Calculated properties

[rev-vdW-DF2//r2SCAN+rVV10] beta-ZrF4 (-111), reaction Zr* + 4 F* + 3 C2H6(g) → Zr vacancy + ZrF(C2H5)3(g) + 3 HF(g) at a top Zr atom (originally bonded to 6 F), periodic surface cell, 1.80 nm² in area (remark: r2SCAN+rVV10 missed its lab check on which materials etch): overall reaction energy per atom removed = 9.48 eV
[rev-vdW-DF2] Cu(hfac)(cod) adsorbed on Al/Cu-terminated θ-CuAl2(101), cod: 1,5-cyclooctadiene, hfac: hexafluoroacetylacetonate (remark: this method missed its lab check on binding energies): harmonic free energy of adsorption at 10 Pa (200 °C) = -0.94 eV, harmonic free energy of adsorption at 10 Pa (300 °C) = -0.63 eV, harmonic free energy of adsorption at 10 Pa (400 °C) = -0.33 eV
[rev-vdW-DF2//r2SCAN+rVV10] (10-14) FeCl2 surface, reaction Fe* + Cl* + CH4(g) → Fe(CH3)* + HCl(g) at a top Fe atom (originally bonded to 5 Cl), periodic surface cell, 1.50 nm² in area (remark: not checked against measurements; its electronic state is in doubt): reaction energy of the ligand's uptake = 2.37 eV
[PBE0-D3(BJ)//ωB97X-D3(BJ)] gas-phase dissociative electron attachment e⁻ + CoEt(CO)4 → Co(CO)4⁻ + C2H5 (remark: not checked against measurements; the double hybrid and the other functionals disagree): thermochemical threshold energy at 0 K = -1.13 eV
[TASK on r2SCAN+rVV10 geometries] 2H-MoSe2:P (P63/mmc, [P] = 5.0×10²⁰ cm⁻³, 1.56% of Se sites), bulk layered structure, periodically repeated neutral impurities, r2SCAN+rVV10 lattice of the pure host, spin-orbit coupling not included (remark: not checked against measurements): magnetic moment per dopant = 0.11 μB, magnetic moment on P = 0.02 μB, magnetic moment on P's neighbors = 0.04 μB
[ωB97M-V//ωB97X-D3(BJ)] addition MoO2Cl2(g) + HBr(g) → MoO(OH)BrCl2(g): Eckart tunneling factor at the highest transition state (100 °C) = 1.9, Eckart tunneling factor at the highest transition state (200 °C) = 1.5, Eckart tunneling factor at the highest transition state (300 °C) = 1.3, Eckart tunneling factor at the highest transition state (400 °C) = 1.2
[PBEsol ΔSCF on r2SCAN+rVV10 geometries] bare NiSi(010), in the setting Pnma, whose b is the shortest axis, N atom (bonded to 2 C and Hf, and to Si of the surface; one of 2 alike) of intact adsorbed Hf(NEtMe)4, coverage 0.44 per nm² (remark: its lab check passed, but had no case like this; the thin slab distorts; the surface is metastable, as it has a lower form): core-level N 1s binding energy (from the Fermi level, calibrated to one measured line) = 399.54 eV
[r2SCAN+rVV10] GeH4 on Ge(100)(2×1) with a single OH and a single H on each dimer, the OH groups aligned on one side of the row, non-dissociative adsorption, θ = 0.78 nm⁻² (remark: not checked against measurements): adsorption energy (negative if bound) = -0.29 eV
[rev-vdW-DF2] 4H-SiC(0001) with one OH on every top-layer Si atom, ordered monolayer of the aminosilane C6H17NSi (O-H* + R-SiMe2(NMe2) → O-SiMe2R* + HNMe2, R = ethyl), coverage 3.05 molecules nm⁻², 1 per surface cell (remark: not checked against measurements; on the hexagonally stacked one of this polytype's two terraces): reaction energy per molecule (from the uncoated surface and the gas, negative if favourable) = -0.44 eV, reaction energy per area (from the uncoated surface and the gas, negative if favourable) = -1.4 eV/nm²
[r2SCAN meta-GGA] Ni2Si (No. 62), Nb on the Ni site (Nb_Ni), lowest-energy inequivalent site, rich limits bounded by the elemental phases or spontaneous vacancy formation, competing compounds not considered (remark: not checked against measurements): solution energy (Ni-rich, Nb from bulk Nb) = 1.00 eV, solution energy (Si-rich, Nb from bulk Nb) = 0.20 eV
[r2SCAN-D4/SMD//B3LYP-D4] the aqueous cleavage of the Al-O bond of Al(OH)2(H2O)-OSi(OH)3 (a cluster model of a silicate of Al) by HCl, 3 further explicit waters, etchant at 1 mol/L, its parts already together, a path on which the metal first binds the new group (remark: this method missed its lab check; the change with temperature is unreliable; the metal has fewer neighbors than in many solids, so may react far more easily than its film; the metal may hold too few waters; ωB97M-V's barriers on metals are below measured ones; forms with a further bridge, which can be much lower, were left out): log10 of the Eyring rate per bond in s⁻¹ (80 °C, 1 mol/L of preassociated etchant) = 4.3
[r2SCAN+rVV10//rev-vdW-DF2] SiHCl3(ad) → SiHCl2(ad) + Cl(ad) on RuSi(110) (CsCl prototype, Ru/Si-terminated) with TMM precoverage 2.1 nm⁻², 0.97 nm² cell, tmm: trimethylenemethane (remark: the same calculation in rev-vdW-DF2 missed its lab check on clean surfaces' barriers): reverse activation barrier from the separately adsorbed products = 1.94 eV, energy of the transition state relative to the gas-phase reactant = 0.15 eV